DFT results

Task: estimate the r2SCAN result for an O atom (bonded to 1 In and 2 Ga; 3.66 Å from the defect) at an O vacancy holding one H (charge -1; as H on metal; the missing O was bonded to 2 In and 1 Zn; nearest metals In at 1.5 Å, In at 1.8 Å, Zn at 2.1 Å, Ga at 3.3 Å and Zn at 3.5 Å) in low-density amorphous InGaZnO₄ (5.24 g/cm³) (remark: such values missed their lab check; a learned potential made the glass; it may ionize in a larger cell; metals trap two of the electrons, and in HSE06 such forms are almost never as stable as charge +1).
Answer: quadrupole coupling C_Q of ¹⁷O 3.65 MHz and field-gradient asymmetry η 0.24

Q: What does PBEsol (partly with r2SCAN force constants) + T-matrix and Boltzmann transport give for a Rh-on-C substitution (Rh_C) in 4H-SiC (4H crystal with 1E20 cm-3 defects of charge -1, Rh sitting off the k-type C lattice site, carrier-phonon scattering omitted, orientation-averaged) (remark: the same calculation in r2SCAN missed its lab check on dopants that give free carriers; the defect's scattering is probably a little low; from a small supercell, whose images affect the defect strongly)?
A: The lattice thermal conductivity at 300 K (free paths limited by boundaries to 20 nm) is 22.4 W/(m K), the lattice thermal conductivity at 300 K (free paths limited by boundaries to 100 nm) is 42.6 W/(m K) and the lattice thermal conductivity at 300 K (free paths limited by boundaries to 1000 nm) is 65.7 W/(m K).

Task: estimate the r2SCAN result for heavily doped GaSb (F-43m) with 3.12% substitution of Ga by Sc ([Sc] = 5.5×10²⁰ cm⁻³) (neutral dopants in a periodic supercell, undoped r2SCAN+rVV10 lattice parameters) (remark: not checked against measurements).
Answer: computed change in the band gap from the dopants' lattice strain alone -0.064 eV

Task: estimate the HSE06-D3(BJ)//r2SCAN+rVV10 result for the reaction SiH(NMe2)3 → SiH(NMe2)2* + NMe2* (dissociative adsorption) on clean buckled-dimer Ge(100)-p(2×2) (1.28 nm² slab cell) (remark: not checked against measurements).
Answer: adsorption energy before reaction (negative if bound) -1.64 eV, reaction energy (from the separated reactants to the product) -1.44 eV and reaction energy (from the separated reactants to the product, at the best site found) -1.76 eV